* SiO$_{2}$ (amorphous, densified), one HF molecule, at one cell's lowest site, centred 2.47 Å from the nearest atom of the undisturbed glass, closest contact H to O 1.57 Å, at rest: r²SCAN+rVV10 (remark: the glass is a bond-switching model) net molecular charge (Bader) -0.04 e, internuclear distance of the molecule's bond 0.963 Å, largest shift in position of a host atom 0.13 Å, strain energy E$_{strain}$ of the host glass 0.12 eV